| crystal | space group | system | functional | remark | result | expt. |
|---|---|---|---|---|---|---|
| cubic Lu2O3 | - | no spin | r2SCAN | - | E_form -3.86 eV per atom | Lu2O3 (Ia-3): formation enthalpy = -449 kcal/mol |
| BMn3Si | P-6m2 | - | r2SCAN | - | shear modulus μ 76 GPa; Young's modulus (Y) 194 GPa | - |
| CFe2GeTh | Cmcm | - | PBEsol | - | cell volume per atom 14.2 Å^3/atom | - |
| YNbF6 | Imm2 | - | r2SCAN | - | cell volume per atom 14.7 Å^3/atom | - |
| Co2Mo2Si2Zr3 | P21/m | - | r2SCAN | - | cell volume per atom 16.0 Å^3/atom | - |
| BNiTa | Cmcm | - | r2SCAN | - | shear modulus μ 164.6 GPa; Young's modulus (Y) 411 GPa | - |
| Fe4GeSnTaTi | P4/mmm | double counting: fixed, bands: pbesol, kelvin: 600 | PBEsol+DMFT at 600 K with a fixed double counting, paramagnetic | - | DMFT bandgap Eg in the PM phase 0.0 eV; ratio of the DMFT effective mass to the band mass 1.95; Sommerfeld coefficient γ per formula unit from DMFT 39.3 mJ/(mol K²); largest PM-state long-lived site magnetic moment along one axis calculated with DMFT 0.53 μB; largest equal-time local moment along one axis in DMFT 1.76 μB | - |
| Fe3Ti4Zn5 | P-6m2 | - | r2SCAN | - | bulk modulus B0 125 GPa | - |
| CrNaTe2 | P-3m1 | (01-11)-oriented surface | r2SCAN | - | surface formation energy 0.45 J/m2 | - |
| CO6PtSn | P21 | - | r2SCAN+rVV10 | - | calculated VBM–CBM gap 1.07 eV | - |
| wurtzite BrLi | - | - | r2SCAN+rVV10 | - | bulk modulus B0 22 GPa | BrLi (NaCl structure, Fm-3m): bulk modulus = 23.8 GPa (298 K, adiabatic) |
| NiAs-type MgTe | P63/mmc | (0001)-oriented surface | r2SCAN+rVV10 | perhaps lowered by a distortion | surface formation energy 0.16 J/m2 | - |
| CGe2 | Cmmm | no spin | r2SCAN | - | D_calc 4.58 g cm⁻³; E_coh 5.04 eV per atom | - |
| ordered ZnSn0.5Si0.5N2 | P21 | - | r2SCAN+rVV10 | - | D_calc 5.93 g cm⁻³; energy above the convex hull of competing phases 35 meV per atom; E_coh 4.41 eV per atom | - |
| CrNb5O4 | P4/mmm | - | r2SCAN | - | bulk modulus B0 233 GPa | - |
| Fe11O20Ti4 | C2/c | - | r2SCAN+U | - | largest atom-resolved magnetic moment 3.96 μB | - |